1. a-Ge–As–Sb–Se (8 at.% Ge, 8 at.% As, 5 at.% Sb and 79 at.% Se): r2SCAN with HSE06's shift (remark: a learned potential made the glass; this method failed a lab check: Tauc gap, between like materials) theoretical Tauc gap 1.543 eV
2. amorphous Bi69Te31 oxide: r2SCAN with HSE06's shift (remark: a learned potential made the glass) theoretical Tauc gap 3.441 eV, refractive index at 633 nm 2.238
3. a-Al-Si-O-N (cation ratio Al:Si = 59:41, N/(N+O) = 0.27): r2SCAN with HSE06's shift (remark: a learned potential made the glass) theoretical Tauc gap 5.334 eV, refractive index at 633 nm 1.742
4. a-Si–Se (46 at.% Si and 54 at.% Se): r2SCAN with HSE06's shift (remark: a learned potential made the glass; this method failed a lab check: Tauc gap, between like materials) theoretical Tauc gap 2.107 eV
5. amorphous Sb33Sn15Se52: r2SCAN with HSE06's shift (remark: a learned potential made the glass; this method failed a lab check: Tauc gap, between like materials) theoretical Tauc gap 0.907 eV
6. a-Sn-In-O (cation ratio Sn:In = 80:20): r2SCAN with HSE06's shift (remark: a learned potential made the glass) theoretical Tauc gap 2.131 eV, refractive index at 633 nm 2.091
7. a-HfAlOx (Hf:Al = 93:7): r2SCAN with HSE06's shift (remark: a learned potential made the glass) theoretical Tauc gap 5.444 eV, refractive index at 633 nm 2.082
8. amorphous Ge38Se57S5: r2SCAN with HSE06's shift (remark: a learned potential made the glass; this method failed a lab check: Tauc gap, between like materials) theoretical Tauc gap 1.408 eV
9. a-Ge–S (18 at.% Ge and 82 at.% S): r2SCAN with HSE06's shift (remark: a learned potential made the glass; this method failed a lab check: Tauc gap, between like materials) theoretical Tauc gap 2.395 eV
10. amorphous Ge26Se39S35: r2SCAN with HSE06's shift (remark: a learned potential made the glass; this method failed a lab check: Tauc gap, between like materials) theoretical Tauc gap 2.085 eV
11. a-ZrAlOx (Zr:Al = 79:21): r2SCAN with HSE06's shift (remark: a learned potential made the glass) theoretical Tauc gap 5.227 eV, refractive index at 633 nm 2.110
12. a-In–Ge–Sb–Se (11 at.% In, 19 at.% Ge, 25 at.% Sb and 45 at.% Se): r2SCAN with HSE06's shift (remark: a learned potential made the glass; this method failed a lab check: Tauc gap, between like materials) theoretical Tauc gap 0.689 eV
13. amorphous Ge21Se46S33: r2SCAN with HSE06's shift (remark: a learned potential made the glass; this method failed a lab check: Tauc gap, between like materials) theoretical Tauc gap 1.971 eV
14. amorphous Ge44Se56: r2SCAN with HSE06's shift (remark: a learned potential made the glass; this method failed a lab check: Tauc gap, between like materials) theoretical Tauc gap 1.139 eV
15. a-Si-Sr-O-N (cation ratio Si:Sr = 81:19, N/(N+O) = 0.57): r2SCAN with HSE06's shift (remark: a learned potential made the glass) theoretical Tauc gap 5.004 eV, refractive index at 633 nm 1.811
16. a-Hf-Al-Sc-Y-O-N (cation ratio Hf:Al:Sc:Y = 61:22:9:8, N/(N+O) = 0.09): r2SCAN with HSE06's shift (remark: a learned potential made the glass) theoretical Tauc gap 4.595 eV, refractive index at 633 nm 2.076